Computed values

| Formula | Space group | Functional | Result |
|---|---|---|---|
| Fe₂Nb₂Ta₃ | #139 | r²SCAN | average Bader volume of Ta 16.4 Å3; average Bader volume of Nb 16.5 Å3; average Bader volume of Fe 14.7 Å3 |
| Ga₄Ti₃ | #139 | r²SCAN | average Bader volume of Ti 11.8 Å3; average Bader volume of Ga 19.1 Å3 |
| PuNpLi₂F₈ | #82 | r²SCAN+U | average Bader volume of Li 3.1 Å3; average Bader volume of Np 17.9 Å3; average Bader volume of Pu 17.3 Å3; average Bader volume of F 14.8 Å3 |
| ZnMg₁₅ | #187 | r²SCAN | average Bader volume of Mg 14.4 Å3; average Bader volume of Zn 42.1 Å3 |